Calculated properties

MS2 run on orthorhombic SrCaAg4Ge2S8 (P222) (remark: doubtful: it includes the strain energy of another functional's geometry) finished: energy of mixing from SrAg2GeS4 and CaAg2GeS4 in the I222 structure = 2.074 meV/atom